With r2SCAN+rVV10, we obtain for the otherwise clean, siloxane-terminated (0001) surface of α-quartz SiO2 at an adsorbed HF coverage of 7.0 nm⁻² (1.44 nm² cell) (remark: a rebuilt layer, which a real surface needn't reach; from a provisional projection) an average ICOHP per intact Si–O backbond prior to modification, for raised surface Si coordinated to 2 added F of -9.17 eV and an average ICOHP of the intact Si–O back bonds after modification for a lifted surface Si atom bonded to 2 added F of -9.40 eV.
With r2SCAN+rVV10, we obtain for initially bare HfO2(-111) (monoclinic phase), 3.1 O/nm² exchanged, 2 Cl in for every O out (1.31 nm² cell) (remark: from a provisional projection) an ICOHP_avg,before of retained Hf–O back bonds for surface Hf that ends up bonded to 1 added Cl of -4.43 eV and an avg. ICOHP (Hf–O back bonds, intact), after modification, surface Hf bound to 1 added Cl of -4.53 eV.
Calculations on initially bare amorphous InGaZnO4, after adsorbing 7.7 HBr per nm² (1.16 nm² cell) with r2SCAN+rVV10 (remark: a rebuilt layer, which a real surface needn't reach; from a provisional projection; one patch of a glass that a learned potential made) yield an ICOHP_avg,before of retained Ga–O back bonds for surface Ga that ends up bonded to 1 added Br of -5.95 eV and an avg. ICOHP (Ga–O back bonds, intact), after modification, surface Ga bound to 1 added Br of -5.31 eV.
With r2SCAN+rVV10, we obtain for a rearranged form of bare β-Ga2O3(010), after replacing 7.3 O per nm² by S (1.37 nm² cell) (remark: a rebuilt layer, which a real surface needn't reach; from a provisional projection) an ICOHP_avg,before of retained Ga–O back bonds for surface Ga that ends up bonded to 1 added S of -4.79 eV and an avg. ICOHP (Ga–O back bonds, intact), after modification, surface Ga bound to 1 added S of -4.80 eV.
With r2SCAN+rVV10, we obtain for hydroxylated wurtzite ZnO(0001), with 5.6 bridging OH per nm², after adsorbing 3.7 HF per nm² (1.08 nm² cell) (remark: a rebuilt layer, which a real surface needn't reach; from a provisional projection; the polar slab has an unscreened field) an ICOHP_avg,before of retained Zn–O back bonds for surface Zn that ends up bonded to 1 added F of -1.90 eV and an avg. ICOHP (Zn–O back bonds, intact), after modification, surface Zn bound to 1 added F of -1.94 eV.
Calculations on hydroxylated rutile SnO2(110), with 4.7 terminal OH and 4.7 bridging OH per nm², after replacing 0.8 OH per nm² by F (1.29 nm² cell) with r2SCAN+rVV10 (remark: from a provisional projection; sensitive to the slab's thickness) yield an ICOHP_avg,before of retained Sn–O back bonds for surface Sn that ends up bonded to 1 added F of -4.54 eV and an avg. ICOHP (Sn–O back bonds, intact), after modification, surface Sn bound to 1 added F of -4.64 eV.
Calculations on the reconstructed hydroxylated (0001) surface of hexagonal La2O3 with 10.0 of its OH groups per nm² replaced by bromine (1.20 nm² cell) with r2SCAN+rVV10 (remark: a rebuilt layer, which a real surface needn't reach; from a provisional projection) yield an ICOHP_avg,before of retained La–O back bonds for surface La that ends up bonded to 2 added Br of -3.46 eV and an avg. ICOHP (La–O back bonds, intact), after modification, surface La bound to 2 added Br of -4.15 eV.
Calculations on Al2O3 (amorphous, initially bare) after HCl adsorption to a surface coverage of 2.7 per square nanometer (1.11 nm² cell) with r2SCAN+rVV10 (remark: a rebuilt layer, which a real surface needn't reach; from a provisional projection; one patch of a glass that a learned potential made) yield an ICOHP_avg,before of retained Al–O back bonds for surface Al that ends up bonded to 1 added Cl of -6.56 eV and an avg. ICOHP (Al–O back bonds, intact), after modification, surface Al bound to 1 added Cl of -5.25 eV.
Calculations on HF-adsorbed bixbyite In2O3(111) (5.1 HF/nm², initially bare) (1.78 nm² cell) with r2SCAN+rVV10 (remark: a rebuilt layer, which a real surface needn't reach; from a provisional projection) yield an ICOHP_avg,before of retained In–O back bonds for surface In that ends up bonded to 1 added F of -3.80 eV and an avg. ICOHP (In–O back bonds, intact), after modification, surface In bound to 1 added F of -3.54 eV.
With r2SCAN+rVV10, we obtain for the hydroxylated monoclinic ZrO2(-111) surface bearing 4.5 bridging OH/nm², after 0.8 OH/nm² were substituted by F (1.33 nm² cell) (remark: from a provisional projection) an ICOHP_avg,before of retained Zr–O back bonds for surface Zr that ends up bonded to 1 added F of -3.87 eV and an avg. ICOHP (Zr–O back bonds, intact), after modification, surface Zr bound to 1 added F of -3.74 eV.
With r2SCAN+rVV10, we obtain for Br-substituted anatase TiO2(101), with 0.9 O/nm² of the initially bare surface replaced by 2 Br per O (1.16 nm² cell) (remark: from a provisional projection) an ICOHP_avg,before of retained Ti–O back bonds for surface Ti that ends up bonded to 1 added Br of -4.33 eV and an avg. ICOHP (Ti–O back bonds, intact), after modification, surface Ti bound to 1 added Br of -4.40 eV.
With r2SCAN+rVV10, we obtain for hydroxylated bixbyite Y2O3(111), with 3.1 bridging OH per nm², after adsorbing 4.1 HF per nm² (1.94 nm² cell) (remark: from a provisional projection) an ICOHP_avg,before of retained Y–O back bonds for surface Y that ends up bonded to 1 added F of -3.49 eV and an avg. ICOHP (Y–O back bonds, intact), after modification, surface Y bound to 1 added F of -3.23 eV.